Computed values

Formula; Space group; System; Functional; Remark; Calculated band gap E_g [eV]
Sn3SeTe2; P-3m1, #164; -; HSE06; doubtful: the step to a band edge, which was taken from another method's bands, may not hold here; 0.0
Ta2AsP; Imm2, #44; +1% biaxial strain in (001), no Poisson relaxation; PBE; -; 0.0